Computed values

AgInSc₂Se₄ [P2/m]
functional: DFT-r2SCAN
theoretical density: 5.504 g/cm3
mean nearest-neighbour distance: 2.796 Å
unit-cell parameter a: 6.783 Å
b: 3.907 Å
lattice parameter c: 7.512 Å
∠(a, c) of the conventional cell: 107.7 °